Computed values

PET-OMat-S+D3(BJ) (machine-learned potential) run on GaBNP, In substituting for Ga in a sheet, 1 in 8 finished: substitution energy = 0.96 eV
r2SCAN+rVV10 run on Mg2C (Fm-3m), Cd substituting for Mg, 1 in 32 finished: substitution energy = 1.23 eV
DFT-PBEsol run on PdAu3In (C2/c), Hg substituting for In, 1 in 6 finished: substitution energy = 0.78 eV
hybrid DFT (HSE06) run on IrNbTa2 (P4_2/mmc), Pt on the Ir site, site fraction 1/8 finished: substitution energy = 0.22 eV
hybrid DFT (HSE06) run on TiCu2Sb (P4/mmm), As substituting for Sb, 1 in 8 finished: substitution energy = -0.40 eV
r2SCAN+rVV10 run on Cd3S3TeZn (P1), Sb on the Cd site (site 2 of 6), site fraction 1/12 (remark: doubtful: it includes the strain energy of another functional's geometry) finished: substitution energy = 2.41 eV
r2SCAN+SOC run on Hf5In3 (P6_3/mcm), Zr on the Hf site (8-fold site), site fraction 1/20 (remark: doubtful: it includes the strain energy of another functional's geometry) finished: substitution energy = -0.20 eV
PET-MAD-S 1.6 (machine-learned potential) run on Bi4SiTe7 (P-3m1), Sn on the Bi site (site 1 of 2), site fraction 1/16 (remark: doubtful: it includes the strain energy of another functional's geometry) finished: substitution energy = -0.08 eV
SevenNet-l3i5 (machine-learned potential) run on stannite Cu2HgSiTe4 (I-42m), Ge on the Si site, site fraction 1/5 finished: substitution energy = -0.04 eV
PET-OMat-S (machine-learned potential) run on LaPd7 (Fm-3m), Y on the La site, site fraction 1/4 finished: substitution energy = -0.16 eV
BLYP run on stannite Cu2HgSnTe4, In on the Cu site, site fraction 1/8 (remark: doubtful: it includes the strain energy of another functional's geometry) finished: substitution energy = -0.42 eV
DFT (r2SCAN) run on Ir2S3 (Pbcn), Pt on the Ir site, site fraction 1/16 finished: substitution energy = 1.02 eV